{"formula": "gaseous SeBr3⁺", "case": "singlet, cation of: selenium tribromide", "xc": "ωB97X-D3(BJ)", "center–ligand internuclear distance R(Se–Br) [angstrom]": 2.254, "Br–Se–Br interatomic angle [deg]": 102}
{"formula": "gaseous SeBr(NH2)⁺", "case": "doublet, cation of: amidobromoselenium", "xc": "ωB97X-D3(BJ)", "R_Se–Br [angstrom]": 2.231, "R_Se–N [angstrom]": 1.751, "Br-Se-N bond angle [deg]": 100}